First-principles data

Calculations on a C atom (in C3H9Si; bonded to 3 H and Si; one of 3 alike) of the adsorbed product of the step O-H* + SiMe3(NMe2) → O-SiMe3* + HNMe2 on SiO₂(10-10) (α-quartz) hydroxylated with 7.6 vicinal silanols per nm² (coverage 0.76 × 10¹⁴ cm⁻²) with r²SCAN ΔSCF on r²SCAN+rVV10 geometries (remark: not checked against measurements; the product may have lower forms) yield a XPS chemical shift of C 1s with respect to C bonded to 3 H and one Si in gaseous (dimethylamino)trimethylsilane of -0.17 eV. Calculations on a B atom (bonded to 3 F, and to O of the surface) of intact adsorbed BF3 on Si0.5Ge0.5(100), with OH on each dimer's Si and H on its Ge, on alternate sides of the row (coverage 0.82 per nm²) with HSE06 ΔSCF on r²SCAN+rVV10 geometries (remark: not checked against measurements; one random arrangement of the alloy) yield a B 1s BE shift from B with 3 bonded F neighbors in BF₃ vapor of -3.79 eV. With ωB97M-V//r²SCAN+rVV10, we obtain for the reaction Ni* + en(g) → Ni(en)* (en = ethylenediamine) at the added Ni atom (originally bonded to 4 Cl) on NiCl₂ (10-14) with one NiCl₂ unit added (1.44 nm² supercell) (remark: not checked against measurements) a reaction energy of ligand uptake of -2.95 eV. Calculations on the gas-phase ion-pair formation e⁻ + Co(vtms)(CO)2(NO) → Co(CO)2(NO)⁻ + SiMe3(vinyl)⁺ + e⁻ (vtms: vinyltrimethylsilane) with ωB97M-V//ωB97X-D3(BJ) (remark: not checked against measurements; spin-contaminated) yield an Eth (thermochemical, 0 K) of 8.58 eV. With r²SCAN with semicore states, we obtain for an O atom (bonded to 3 In at 2.08 to 2.26 Å) in amorphous multicomponent oxide with In, Ga and Zn cations in a mole ratio of 3:1:1 (no defects, quench #5) (remark: such values missed their lab check; a learned potential made the glass) a ¹⁷O quadrupole coupling constant (C_Q) of -3.99 MHz. Calculations on Ga substituting for As near the pseudomorphic In₀.₅Ga₀.₅As/InP(001) interface (in the In₀.₅Ga₀.₅As, 9.6 Å away from interface 2, site bonded to 2 gallium and 2 indium atoms) with HSE06 (remark: one site in one model) yield a total spin magnetic moment (q = -2) of 0.00 Bohr magnetons, a nearest-neighbour distance of the Ga atom (Ga–Ga), q = -2 of 2.395 angstrom and an atomic charge of Ga in the intrinsic atomic orbital basis, charge state -2 of -0.46 e. With r2SCAN, we obtain for Cl at a vacancy of Si near Si on Ni's site in NiSi₂ (space group Fm-3m) (remark: the real crystal may never be dilute in its defects) an Ω_rel (supercell size: 192 sites) of 19.4 Å3, a shortest defect–Ni distance of 2.35 angstrom and a Bader charge on the Cl point-defect atom of -0.64 e. Calculations on MoF₅* + Si* → MoF₄* + SiF* at the Si-terminated (112) facet of tetragonal MoSi₂ with 16.9 Si per nm² already preadsorbed (supercell area of 1.24 nm²) with harmonic transition-state theory on RPBE//rev-vdW-DF2 (remark: the surface itself rearranges; the layer rearranges into a lower form than its reference; an adsorbed state may be short-lived; a ligand has nearly left the adsorbed molecule; the layer has a lower arrangement that the search missed; may be too fast, as any rise to the separated fragments isn't counted) yield a log₁₀(k1/s⁻¹), forward step, per site with θ = 1 for each adsorbed reactant, T = 200 °C of 6.3, a log₁₀(k1/s⁻¹), forward step, per site with θ = 1 for each adsorbed reactant, T = 300 °C of 7.3 and a log₁₀(k1/s⁻¹), forward step, per site with θ = 1 for each adsorbed reactant, T = 400 °C of 8.1. With r²SCAN molecular dynamics, we obtain for the recoil ejection of Br from the surface of aminated monoclinic HfO2(001), with 3.8 bridging NH2 and 3.8 bridging OH per nm², then modified (NH2 replaced by Br: 0.9 per nm²) (kick along the outward normal to the Br atom, which has 1 Br-Hf bond to the surface and lies 0.19 Å below the highest atom, 1.06 nm² cell at 0 K, one trajectory after a recoil of 5.912 eV) a vertical rise Δz of Br at 14.8 fs of 0.55 angstrom, a vertical rise Δz of Br at 28.3 fs of 1.03 angstrom, a vertical rise Δz of Br at 43.3 fs of 1.53 angstrom, a vertical rise Δz of Br at 58.3 fs of 2.00 angstrom, a vertical rise Δz of Br at 76.3 fs of 2.54 angstrom and a vertical rise Δz of Br at 92.8 fs of 3.01 angstrom. Calculations on Ce substituting for Zn in ordered Mg₀.₅Zn₀.₅O (space group Pmc2₁) (ordered alloy, at the chemical-potential limit that minimizes the defect formation energy, μ_Ce = -4.6 eV and μ_Zn = 0 eV referenced to the elements) with r²SCAN with HSE06 band edges (remark: the host itself is unstable; the chemical potentials are unsure; an unsure finite-size correction; not checked against measurements) yield a formation energy at the VBM for charge state +2 of -3.31 eV and a formation energy with the Fermi level at midgap of 0.55 eV. Calculations on CH3CH2I adsorbed on Mo(110) precovered with 1.7 PhEt per nm² (1.75 nm² cell, PhEt: ethylbenzene) with rev-vdW-DF2 (remark: the search may have missed a lower arrangement of the layer) yield a d(I_ads–Mo_surf), shortest of 2.80 angstrom, an intramolecular C–H bond length of the adsorbed species of 1.10 angstrom, a C–C bond length in the adsorbate of 1.50 angstrom and an intramolecular C–I bond length of the adsorbed species of 2.34 angstrom. With HSE06 ΔSCF on r²SCAN+rVV10 geometries, we obtain for a C atom (in C4H12NSi; bonded to 2 H, N and C; one of 2 alike) of the adsorbed product of the step O-H* + SiH2(NEt2)2 → O-SiH2(NEt2)* + HNEt2 on hydroxylated wurtzite ZnO(10-10) bearing terminal OH, bridging OH and H₂O at 3.0, 3.0 and 3.0 per nm² respectively (coverage 0.75 × 10¹⁴ cm⁻²) (remark: not checked against measurements; the product may have lower forms) a C 1s binding energy shift relative to gas-phase SiH2[N(C2H5)2]2 (C bonded to 2 H, N and C) of -1.01 eV. Calculations on adsorbed CHOH on Ru(10-15) bearing 0.6 preadsorbed 4-isopropyltoluene (p-cymene) molecules per nm² (1.69 nm² cell, cymene: p-cymene) with optB88-vdW//rev-vdW-DF2 (remark: the same calculation in rev-vdW-DF2 missed its lab check on clean surfaces; the search may have missed a lower arrangement of the layer; the clean surface's cell may differ in width) yield an E_ads − E_ads(clean surface), positive if weaker of -0.06 eV. Calculations on AlN, layered hexagonal, buckling suppressed by constraint, cation-site dopants Zn (8.33%) and Ti (8.33%) (in-plane cell vectors of the wurtzite phase's (0001) plane scaled by +3% biaxial strain, one special quasi-random Al₄₀Zn₄Ti₄N₄₈ cell) with HSE06 on r²SCAN+rVV10 geometries (remark: not checked against measurements) yield a relative energy with respect to the wurtzite film of 162.3 meV per formula unit. With ωB97M-V/C-PCM//B3LYP-D4, we obtain for the aqueous cleavage of the In-N bond of In(OH)F(H2O)-NHIn(OH)2(H2O) (a cluster model of InN) by water (3 further explicit waters, in pure water, hydrolysis) (remark: this method missed its lab check; includes the metal's uptake of water; the metal may hold too few waters; forms with a further bridge, which can be much lower, were left out) a relative Gibbs energy of the pre-reactive complex (25 °C, separated reactants as zero) of -68.4 kJ mol⁻¹ and a G_rel(TS) referenced to separated reactants, In-N bond cleavage plus H transfer, 25 °C of -2.3 kJ mol⁻¹. Calculations on an Al atom (bonded to 4 O at 1.75 to 1.84 Å; 1.9 Å from the defect's centre; 0.9 Å into the amorphous Al2O3 from the interface) at an O vacancy (charge 0; 0.1 Å into the amorphous Al2O3 from the interface) in a stack of amorphous Al₂O₃ on cubic bixbyite In₂O₃(001) with PBEsol ΔSCF on HSE06 geometries (remark: atoms' shifts narrowly missed their lab check; one small model of the interface; includes a wider rearrangement of the stack; the frozen core made Al's shifts 12% off in test molecules) yield a ΔEB(Al 2p) relative to the same atom in the defect-free system of 0.09 eV, an initial-state Al 2p binding energy shift relative to the same atom in the defect-free structure of 0.17 eV and a screening part of the defect-induced Al 2p core-level shift (same atom, with vs. without the defect) of -0.08 eV. Calculations on a Ga atom (bonded to 4 O; 3.99 Å from the defect) at interstitial H (charge -1; as a hydroxyl; nearest metals Zn at 2.4 Å, Zn at 2.4 Å, Zn at 2.5 Å, Zn at 2.8 Å and In at 2.9 Å) in amorphous multicomponent oxide with In, Ga and Zn cations in a mole ratio of 1:1:2 with HSE06 on r²SCAN geometries (remark: such values missed their lab check; a learned potential made the glass; it may ionize in a larger cell; metals trap two of the electrons, and in HSE06 such forms are almost never as stable as charge +1; includes a lasting rearrangement of the glass) yield a ⁷¹Ga quadrupolar coupling constant C_Q of -11.8 MHz. Calculations on a Mo atom (in Cl4Mo; bonded to 4 Cl, and to 2 Ir of the surface) of the adsorbed product of the step MoCl5 → MoCl4* + Cl* on Ir(111) (clean surface) (coverage 0.98 × 10¹⁴ cm⁻²) with RPBE ΔSCF on r²SCAN+rVV10 geometries (remark: its lab check passed, but had no case like this; its calibration, in a metal, may not carry over; the product may have lower forms; about the mean of a spin-split line; less sure for a transition metal in a compound) yield a binding energy of the Mo 3d5/2 photoemission line (zero at the Fermi level, calibrated using one measured line) of 228.72 eV. With r²SCAN+rVV10, we obtain for a surface Ti atom (bonded to 2 H and 11 Ti; 0.3 Å below the adsorbate-free surface's top heavy atom) beside reacted SiMe3(NHSiMe3) (split into C6H12NSi2 (on Ti) and 7 × H (on Ti)) on Ti(0001) (clean surface) (coverage 0.84 × 10¹⁴ cm⁻²) (remark: other products may be lower) a d_min(Ti–H) of 1.79 angstrom, a Ti-H bond length (max) of 1.81 angstrom, a shortest Ti–Ti bond length of 2.68 angstrom and a max. Ti-Ti bond distance of 3.79 angstrom. With r²SCAN with semicore states, we obtain for an O atom (bonded to 1 In, 2 Ga and 1 Zn at 1.92 to 2.44 Å) in amorphous multicomponent oxide with In, Ga and Zn cations in a mole ratio of 1:4:1 (no defects, quench #7) (remark: such values missed their lab check; a learned potential made the glass; the sign means little, as η is near 1) a ¹⁷O quadrupole coupling constant (C_Q) of -2.82 MHz. Calculations on a Pca2_1 Hf₀.₅Zr₀.₅O₂(111) ferroelectric capacitor with Pt(111) electrodes under short-circuit boundary conditions (6 cation planes thick, ordered alloy, fcc Pt strained to fit the film, abrupt single-domain model, polarization counted from cubic fluorite, with 1/2 O added and 1/2 H added for each outermost cation at its top interface, polarized away from the top interface) with r²SCAN+rVV10 (remark: not checked against measurements; an electrode reconstructed; an electrode reconstructed in the reference capacitor; includes any change in the interface's reconstruction) yield an uncorrected OH incorporation energy at the interface, relative to the stoichiometric interface and to O₂ and H₂ at 0 K of -1.97 eV per OH added. With HSE06, we obtain for a defect pair of Ga substituting for In and Ga substituting for In in bixbyite In₂O₃ (space group Ia-3) (charge +1, spin 1/2, on the In site with 6 O at a mean 2.18 Å and the In site with 6 O at a mean 2.19 Å, about C1 symmetry, nucleus: In with 6 O at 2.09 to 2.32 Å, 4.85 Å from the atom with the most spin) (remark: the isotropic part lacks core polarization) a smallest-magnitude principal value of the ¹¹⁵In hyperfine tensor of -25.6 MHz, an indium-115 hyperfine tensor eigenvalue with the second-largest absolute value of -29.0 MHz and a largest-magnitude principal value of the ¹¹⁵In hyperfine tensor of -29.5 MHz. Calculations on the removal of one surface atom as RhBr3(g) on initially bare Rh(111), after adsorbing 4.0 Br per nm² (0.75 nm² cell) with rev-vdW-DF2//r²SCAN+rVV10 (remark: not checked against measurements; an upper bound; its electronic state is in doubt; r2SCAN+rVV10's magnetism here may be an artefact) yield an energy of removal at the most favourable site found, using surface ligands where any are needed of 8.25 eV. With RPBE on rescaled rev-vdW-DF2 geometries, we obtain for Pd in place of one Co atom 3.0 Å below the Co/Si-terminated CoSi(100) surface (remark: the same calculation in rev-vdW-DF2 missed its lab check on pure metals) an E_seg (vs. equivalent site 4.3 Å deep, negative when this site is preferred) of -0.12 eV.